{"compound": "dolomite CaMgC2O6", "method": "HSE06@PBE", "calculated band gap [eV]": 7.3}